Computed values

Compound  Case  Functional  Remark  Core-level S 2p3/2 binding energy (from the vacuum level of the adsorbate-free surface, calibrated to one measured line) [eV]  Core-level S 2p3/2 binding-energy shift (relative to the substrate's own line) [eV]
bare zinc-blende ZnS(110)  surface S atom (bonded to 3 Zn, and to Mo of the adsorbate; 0.2 Å below the adsorbate-free surface's top heavy atom) beside intact adsorbed MoO2Cl2, 0.82 nm⁻² coverage  HSE06 ΔSCF on r2SCAN+rVV10 geometries  its lab check passed, but had no case like this  167.57  0.51